Simulation summary

At the HSEsol level, the neutral P self-interstitial in In₇N₂PAs₄ (space group No. 44) (28-atom cell) (remark: doubtful: the moment doesn't fit the electron count, so bands are partly filled on this k-mesh) shows a theoretical energy gap between occupied and unoccupied states of 0.000 eV, a total magnetic moment per cell of 0.750 μB and a maximum site-projected spin moment of 0.103 μB.
According to MACE-MPA-0 (machine-learned potential), Ta₂Ir₅RuSi₄ (space group No. 139) has a formation energy from the elements of -0.6 eV atom⁻¹.
At the SCAN0 level, a neutral S vacancy (site 3 of 5) in Cd6S5Te (space group Cm) (36-atom cell) shows a theoretical maximum bandgap in the neighbourhood of the Fermi energy of 2.612 eV and a theoretical energy gap between occupied and unoccupied states of 2.612 eV.
At the r2SCAN level, Cr substituting for Pd in TaPd2 (space group Immm) (1 in 18) (remark: doubtful) shows a N(E) within ~0.4 eV of E_F of 0.579 states/eV per atom, a total magnetic moment per cell of 4.117 μB and a maximum site-projected spin moment of 3.538 μB.
At the MACE-MPA-0+D3(BJ) (machine-learned potential) level, ordered InP₀.₅As₀.₅ (space group No. 26) shows a mean atomic volume of 27 A^3/atom.
According to r2SCAN, LaRhCoAs₂ (space group No. 129) has a unit-cell parameter a of 4.242 Å and a unit-cell edge length c of 9.628 Å.
At the HISS level, the (001) surface of Ba4In2O (space group I41/amd) (22.8 Å film) shows a theoretical band gap of 0.0 eV.
At the PBEsol level, Pt on the Pd site (11-fold site) in BaPd₄B (space group No. 62) (1 in 16) shows a substitution energy of -0.2 eV.